DFT results

Within HSE06 on r2SCAN geometries, a Zn atom (bonded to 4 O; 3.69 Å from the defect) at interstitial H (charge +1; as a hydroxyl; nearest metals In at 2.5 Å, In at 2.6 Å, In at 2.7 Å, In at 2.7 Å and In at 3.0 Å) in amorphous InGaZnO_x (In/Ga/Zn molar ratio 5/1/3) (remark: such values missed their lab check; a learned potential made the glass) is found to have a ⁶⁷Zn quadrupolar coupling constant C_Q of -16.3 MHz.

oxygen vacancy near the a-SiO₂/a-InGaZnO₄ interface (model 2) (1.3 Å into the amorphous InGaZnO4 from interface 2, total charge +1, reaction: H in the O vacancy → the vacancy + H on a nearby anion) was studied in r²SCAN (remark: one path at one site in one model; the products have a lower arrangement; not checked against measurements), where its reverse barrier equals 0.61 eV and its energy of reaction (final minus initial state) equals 0.50 eV.

Within r2SCAN+rVV10, wurtzite GaN co-doped with Mg (25% of cation sites) and Ta (12.5% of cation sites) (zero stress, one Ga₃₀Mg₁₂Ta₆N₄₈ special quasirandom structure (SQS)) is found to have an effective coordination number (ECN) of N of 3.9 and an average length of bonds to N of 1.973 Å.

the gas-phase reaction As(OiPr)3 + H2O → As(OH)(OiPr)2 + iPrOH was studied in ωB97M(2)//PBE0-D3(BJ) (remark: not checked against measurements), where its ΔH(298 K) of reaction equals 6.6 kJ mol⁻¹.

the process e⁻ + FeBr(CO)₂ → FeBr(CO)⁻ + CO (DEA, gas phase) was studied in B2GP-PLYP-D3(BJ)//ωB97X-D3(BJ) (remark: not checked against measurements; a ground state's spin is unsure; spin-contaminated), where its thermochemical threshold Eth(0 K) equals -0.53 eV.

Within LAK on r2SCAN geometries, an O vacancy (charge +1; the missing O was bonded to 2 In, 1 Ga and 1 Zn; nearest metals Ga at 1.9 Å, Zn at 2.0 Å, In at 2.2 Å, In at 2.3 Å and Ga at 3.7 Å) in a-InGaZnO₄ (cooling rate 270 K/ps) (remark: not checked against measurements; a learned potential made the glass; it may ionize in a larger cell; this form is never the stable one in HSE06) is found to have an overall ESR hyperfine broadening from In, Ga and H nuclei (standard deviation σ) of 164.3 mT, a standard deviation of the complete electron paramagnetic resonance line shape from hyperfine coupling to all indium, gallium and hydrogen nuclei but the single largest contributor of 84.4 mT and a participation ratio (PR) of the spin density as a fraction of a roughly 170-atom cell of 0.157.

Within r²SCAN, an O atom (bonded to 3 In and 1 Ga; 3.41 Å from the defect) at an O vacancy holding two H (charge +2; as one H on metal and a hydroxyl; the missing O was bonded to 2 In and 2 Zn; nearest metals In at 2.0 Å, Zn at 2.2 Å, In at 2.4 Å, Zn at 2.7 Å and Zn at 3.1 Å) in amorphous In-Ga-Zn oxide (In:Ga:Zn = 3:1:1) (remark: such values missed their lab check; a learned potential made the glass) is found to have an oxygen-17 quadrupolar coupling C_Q of -1.66 MHz and a ηQ of 0.22.

Within ωB97M-V without VV10//ωB97X-D3(BJ), gaseous NtBu (name: tert-butylnitrene) is found to have a total dipole moment of 2.20 D.

Within r2SCAN with semicore states, an O atom (bonded to 2 In and 2 Ga at 1.89 to 2.30 Å) in amorphous In-Ga-Zn oxide (In:Ga:Zn = 4:2:3) (defect-free, quenched sample 1) (remark: such values missed their lab check; a learned potential made the glass) is found to have an oxygen-17 quadrupolar coupling C_Q of 3.28 MHz.

Within RPBE-D3//r2SCAN+rVV10, C2H2 adsorbed on amorphous Al2O3 with 7.2 OH per nm² (coverage 0.90 per nm², reacted: C2H3O (with OH from the surface, on Al)) (remark: not checked against measurements; one small patch, and a learned potential made the glass; the surface is metastable, as it has a lower form; other products may be lower) is found to have a ΔE_ads, reactive, from the gas phase (exothermic < 0) of -0.70 eV.

Within r²SCAN, an O atom (bonded to 2 In, 1 Ga and 1 Zn; 2.96 Å from the defect) at an O vacancy holding one H (charge +1; as H on metal; the missing O was bonded to 1 In and 2 Ga; nearest metals Ga at 1.8 Å, In at 2.3 Å, Ga at 2.7 Å, In at 3.6 Å and In at 3.6 Å) in amorphous InGaZnO_x (In/Ga/Zn molar ratio 4/1/1) (remark: such values missed their lab check; a learned potential made the glass; the sign means little, as η is near 1) is found to have an oxygen-17 quadrupolar coupling C_Q of 2.25 MHz and a ηQ of 0.99.

Within ωB97X-D3(BJ), gaseous ZrH (name: zirconium monohydride) (remark: a ground state's spin is unsure) is found to have a net Hirshfeld charge on the Zr atom of 0.22 e, a net Hirshfeld charge on the H atom of -0.22 e, a spin population (Hirshfeld) of the zirconium atom of 2.96 and a spin population (Hirshfeld) of the hydrogen atom of 0.04.